First-principles data

With r2SCAN+rVV10, we obtain for the reaction Sn-O + HF → Sn-F + H-O of one molecule with one Sn-O bond in amorphous SnO2 (at one 1.93 Å bond picked for a low transition state, with the attacked Sn bonded to 5 O, and the leaving O to 2 Sn at an angle of 141° to the bond, in the product) (remark: a learned potential made the glass; other bonds change too; the molecule falls apart with no barrier; the attacked bond doesn't fully break) a distance from the attacked Sn to the leaving O of 2.08 Å, a distance from the attacked Sn to the molecule's F of 2.02 Å, a distance from the molecule's F to the transferred H of 2.98 Å and a distance from the leaving O to the transferred H of 1.02 Å.